Simulation summary

When GeSiC2 (P-4m2) is calculated with HSE06@PBE, the computed Eg is 2.37 eV.

We ran r²SCAN on RhRu₃ (No. 187) and found that its min. optical phonon freq. at Γ (imag. as negative) is 126.2 cm^-1.

When alpha-Ta₂C (No. 164) (under 6 GPa) is calculated with GGA-PBEsol (remark: without LO-TO splitting), the highest Γ-point phonon frequency is 683 cm^-1.

We ran PET-OMAD-S (machine-learned potential) on Al₂ZnO₄ spinel (No. 227) and found that its average lattice thermal conductivity at 300 K is 24.74 W m-1 K-1 and its mean phonon thermal conductivity κph at 300 K, excluding phonon-isotope scattering is 25.41 W m-1 K-1. When it is measured, the thermal conductivity is 27.3 W/(m K) (ceramic, 97.0% dense, xenon flash).